First-principles data

β-Si3N4(0001) with NH2 and NH coverages of 6.0 and 6.0 nm⁻², band of the N-H stretch of hydrogen-bonded NH2 bonded to two Si (the higher in wavenumber of 2 such; one mode per cell) at the reacting site before the step N-MoCl4* + NH3 → N-MoCl3(NH2)* + HCl (earlier: MoCl5 binds at N-H and loses Cl as HCl; one surface proton had also moved), 1.5 nm² surface cell by PBEsol (remark: such values missed their lab check in r2SCAN+rVV10) => harmonic vibrational wavenumber ν̃ 2989 1/cm
SiO2(101) (α-cristobalite, 4.9 single silanols/nm²), band of the Si-O stretch of OH bonded to Si (mixed with the motion of the slab's own bonds; 2 modes per cell) at the reacting site after the step O-MoCl4* + H2O → O-MoCl3(OH)* + HCl (earlier: MoCl5 binds at O-H and loses Cl as HCl), 1.6 nm² surface cell by r2SCAN+rVV10 (remark: such values missed their lab check in r2SCAN+rVV10; the product may have lower forms) => ω_harm (intensity-weighted mean) 916 1/cm, harmonic frequency with H replaced by D 925 1/cm
wurtzite GaN (space group #186), S_{N}-Fe_{Ga} complex, charge +1, C3v symmetry, local vibrational mode: the highest of 2, mainly a stretch of Fe-S, in a phonon gap by RPBE at r2SCAN's lattice (remark: its lab check passed, but had no case like this) => ω_harm 392 1/cm
diamond-cubic Ge (space group Fd-3m), In on Ge's site next to interstitial H, at the measured lattice, charge 0, Cs symmetry, local vibrational mode: the 3rd highest of 3, a bend or wag of H across its bonds to Ge and In by PBEsol (remark: the cell may be too small) => harmonic vibrational frequency (64-site supercell, single k-point) 357 1/cm
hydroxylated monoclinic HfO2(-111), with 2.3 terminal OH and 2.3 bridging OH per nm², band of the O-H stretch of weakly hydrogen-bonded OH bonded to Hf (the higher in wavenumber of 2 such; one mode per cell) at the reacting site after the step O-H* + HfI4 → O-HfI3* + HI, 1.3 nm² cell by PBEsol (remark: such values missed their lab check in r2SCAN+rVV10; the product may have lower forms) => harmonic vibrational wavenumber ν̃ 3627 1/cm
ordered Hf0.5Zr0.5O2 (space group #7), N_{i}, polar orthorhombic phase, Hf and Zr in alternate (001) planes, charge +1, C1 symmetry, local vibrational mode: the only one by PBEsol at r2SCAN's lattice (remark: its lab check passed, but had no case like this) => ω_harm 1003 1/cm
bare silicon (001) surface with a 2×1 reconstruction, band of the antisymmetric N-H stretch of NH2 bonded to Si (one mode per cell) at the reacting site after the step NH3(g) → NH2* + H* (at the two atoms of one dimer (bare Si and bare Si)), 2.4 nm² surface cell by rev-vdW-DF2 (remark: the product may have lower forms) => harmonic vibrational wavenumber ν̃ 3501 1/cm
indium gallium zinc oxide InGaZnO4 (space group #10), H_{i}-V_{In} complex, Ga and Zn ordered in rows, charge -2, Cs symmetry, local vibrational mode: the 3rd highest of 3, a bend or wag of H across its bond to O by RPBE at r2SCAN's lattice => ω_harm 808 1/cm
bare α-Al2O3(0001), gain peak (mostly the antisymmetric deformation of CH3 bonded to Si; the lower in wavenumber of 2 such) in the infrared difference spectrum (after less before, reacting groups only, field normal to the surface, 20 cm-1 line width) of the step SiMe3(NMe2) → SiMe3* + NMe2*, 1.4 nm² cell by r2SCAN+rVV10 (remark: such values missed their lab check in r2SCAN+rVV10; the product may have lower forms) => harmonic vibrational wavenumber ν̃ 1431 1/cm
H-terminated diamond(111) (one H per surface C atom), band of the C-H stretch of CH bonded to three C (one mode per cell) at the reacting site before the step C-H* + HfCl4 → C-HfCl3* + HCl, 0.9 nm² surface cell by r2SCAN+rVV10 => harmonic vibrational wavenumber ν̃ 2920 1/cm, anharmonic wavenumber estimated from a Morse potential 2784 1/cm, harmonic frequency with H replaced by D 2147 1/cm
4H-SiC (space group #186), N_{i}, 4H polytype, charge 0, Cs symmetry, local vibrational mode: the 3rd highest of 4 by r2SCAN => ω_harm 1045 1/cm, localised-mode wavenumber in the harmonic approximation for ¹⁵N rather than ¹⁴N on the defect's N site 1019 1/cm
AlN(10-10), with one NH2 on each top Al and one H on each top N, band of the symmetric N-H stretch of weakly hydrogen-bonded NH2 bonded to Al (4 modes per cell) at the reacting site before the step N-H* + Hf(NMe2)4 → N-Hf(NMe2)3* + HNMe2, 0.9 nm² cell by r2SCAN+rVV10 => ω_harm (intensity-weighted mean) 3446 1/cm, harmonic frequency with H replaced by D 2497 1/cm